formula & case & theory & result \\
\hline
gaseous PH2(tBu)⁺ & doublet, cation of: (tert-butyl)phosphine & ωB97X-D3(BJ) & centre-to-ligand P–H distance 1.407 Å; centre-to-ligand P–C distance 1.818 Å; carbon–phosphorus–hydrogen angle 113 degrees; H–P–H valence angle 107 degrees \\
gaseous PH2(SMe) & name: (methanethiolato)phosphine & ωB97X-D3(BJ) & centre-to-ligand P–H distance 1.418 Å; phosphorus–sulfur distance 2.088 Å; H–P–H valence angle 94 degrees; hydrogen–phosphorus–sulfur angle 99 degrees \\
gaseous PH2(OMe) & name: methoxyphosphine & ωB97X-D3(BJ) & centre-to-ligand P–H distance 1.428 Å; phosphorus–oxygen distance 1.636 Å; H–P–H valence angle 92 degrees; hydrogen–phosphorus–oxygen angle 100 degrees \\
gaseous PH(OH)⁺ & singlet, cation of: hydrido(hydroxo)phosphorus & ωB97X-D3(BJ) & centre-to-ligand P–H distance 1.424 Å; phosphorus–oxygen distance 1.551 Å; hydrogen–phosphorus–oxygen angle 95 degrees \\
gaseous PH2(nPr) & - & PBE0-D3(BJ) & d(P-H), centre to ligand 1.422 Å; d(P-C), centre to ligand 1.851 Å; central P atomic charge from intrinsic atomic orbitals 0.17 e; atoms-in-molecules (AIM) charge of the central P atom 1.48 e \\
gaseous PH2Cl & - & PBE0-D3(BJ) & d(P-H), centre to ligand 1.421 Å; d(P-Cl), centre to ligand 2.064 Å; central P atomic charge from intrinsic atomic orbitals 0.27 e; atoms-in-molecules (AIM) charge of the central P atom 1.59 e \\
gaseous PHMe⁻ & singlet, anion of: hydrido(methyl)phosphorus & ωB97X-D3(BJ) & centre-to-ligand P–H distance 1.432 Å; phosphorus–carbon distance 1.893 Å; carbon–phosphorus–hydrogen angle 96 degrees \\
gaseous PH2(NHMe)⁺ & doublet, cation of: (methylamino)phosphine & ωB97X-D3(BJ) & centre-to-ligand P–H distance 1.407 Å; phosphorus–nitrogen distance 1.643 Å; H–P–H valence angle 107 degrees; hydrogen–phosphorus–nitrogen angle 105 degrees \\
gaseous PH2(vinyl) & name: vinylphosphine & ωB97X-D3(BJ) & centre-to-ligand P–H distance 1.418 Å; centre-to-ligand P–C distance 1.825 Å; carbon–phosphorus–hydrogen angle 98 degrees; H–P–H valence angle 93 degrees \\
gaseous PH(OH) & name: hydrido(hydroxo)phosphorus & ωB97X-D3(BJ) & centre-to-ligand P–H distance 1.420 Å; phosphorus–oxygen distance 1.651 Å; hydrogen–phosphorus–oxygen angle 94 degrees \\
gaseous PH⁻ & doublet, anion of: phosphorus monohydride & ωB97X-D3(BJ) & phosphorus–hydrogen distance 1.437 Å \\
gaseous PH(CF3) & name: hydrido(trifluoromethyl)phosphorus & ωB97X-D3(BJ) & phosphorus–hydrogen distance 1.418 Å; phosphorus–carbon distance 1.879 Å; carbon–phosphorus–hydrogen angle 91 degrees \\
gaseous PH(OMe) & name: hydrido(methoxo)phosphorus & ωB97X-D3(BJ) & centre-to-ligand P–H distance 1.421 Å; phosphorus–oxygen distance 1.640 Å; hydrogen–phosphorus–oxygen angle 94 degrees \\
gaseous PH(OMe)⁺ & singlet, cation of: hydrido(methoxo)phosphorus & ωB97X-D3(BJ) & centre-to-ligand P–H distance 1.424 Å; phosphorus–oxygen distance 1.538 Å; hydrogen–phosphorus–oxygen angle 96 degrees \\
gaseous PH3 & - & PBE0-D3(BJ) & d(P-H), centre to ligand 1.419 Å; central P atomic charge from intrinsic atomic orbitals -0.03 e; atoms-in-molecules (AIM) charge of the central P atom 1.50 e \\
gaseous PH2(NMe2)⁺ & doublet, cation of: (dimethylamino)phosphine & ωB97X-D3(BJ) & centre-to-ligand P–H distance 1.407 Å; phosphorus–nitrogen distance 1.668 Å; H–P–H valence angle 104 degrees; hydrogen–phosphorus–nitrogen angle 102 degrees \\